PtLaSbO6 in P312, No. 149 by SevenNet-l3i5 (machine-learned potential) => formation energy per atom -1.77 eV/atom
indium gallium aluminum arsenide (In2Ga4AlAs7) in R3m, No. 160 by GGA-PBEsol => formation energy per atom -0.27 eV/atom
palladium silicide (Pd2Si) in Fm-3m, No. 225 by LDA => formation energy per atom -0.64 eV/atom [measured: Pd2Si (P-62m): formation enthalpy -240 kJ/mol (298 K)]
Hg2SeTe in Pmmn by rSCAN (remark: doubtful: it includes the strain energy of another functional's geometry) => formation energy per atom -0.07 eV/atom
PbClI in Pnma by rev-vdW-DF2 => formation energy per atom -1.14 eV/atom
PdCo3Au3In5 in P3m1 by HSE => formation energy per atom -0.10 eV/atom
Hg2SiS4 in I-42m, No. 121 by MACE-MPA-0 (machine-learned potential) => formation energy per atom -0.36 eV/atom
CuTe5 in Cmmm by GGA-PBEsol => formation energy per atom 0.04 eV/atom
CaYCo2Ga in Imm2 by TM => formation energy per atom -0.16 eV/atom
SnTi2S3Se3 in P3m1, No. 156 by LDA (remark: doubtful: it includes the strain energy of another functional's geometry) => formation energy per atom -1.06 eV/atom
Ba2Fe2O7 in Fd-3m by GGA-PBEsol => formation energy per atom -1.57 eV/atom
BaNa2GeSSe3 in P1 by LAK (remark: doubtful: it includes the strain energy of another functional's geometry) => formation energy per atom -1.32 eV/atom